We ran DD-PBE0 on HSE06 geometries on a Cu atom occupying a Ga lattice site (CuGa) in beta-Ga₂O₃ (charge 0, spin 1, on the Ga site with 6 O at a mean 2.00 Å, about Cs symmetry, nucleus: Ga with 6 O at 1.94 to 2.08 Å, 3.04 Å from the atom with the most spin, mean of 2 alike) and found that its CQ(⁶⁹Ga) is 11.0 MHz and its integrated spin magnetization in the atom's Voronoi volume is -0.001 electrons.
When a Cu atom occupying a Ga lattice site (CuGa) in wurtzite GaN (P6₃mc) (charge +1, spin 3/2, about C3v symmetry, nucleus: Ga with 4 N at 1.94 to 1.96 Å, 6.37 Å from the atom with the most spin, mean of 6 alike) is calculated with DD-PBE0 on HSE06 geometries (remark: the sign means little, as η is near 1), the CQ(⁶⁹Ga) is 2.39 MHz.